Ba8Zr3Sb4O24 [P-3m1], carriers: electrons; hybrid DFT (HSE06); minimum eigenvalue of the electron effective mass tensor at the HSE06 level 0.52 m0; assured conduction-band density of states effective mass at the HSE06 level 2.11 m0; electron Fermi-surface complexity factor calculated with the HSE06 hybrid functional 4.4; assured n-type complexity factor calculated with the HSE06 hybrid functional 4.4; smallest HSE06-calculated vertical energy difference between the electron band and the next band near the CB edge 0.68 eV; smallest HSE06 direct gap between the first and second conduction bands near the band edge (up to 5 eV) 0.68 eV
Li2SnF6 [P4_2/mnm]; hybrid DFT (HSE06); calculated lowest direct bandgap 7.78 eV; calculated E_g (with SOC) 7.78 eV; mass per unit volume 3.96 g/cm³; ΔE vs. competing phases -36 meV per atom